HSE06 run on ZrGa in No. 141, relaxed using the r2SCAN functional finished: ⟨vF⟩ = 5.09 ×10⁵ m/s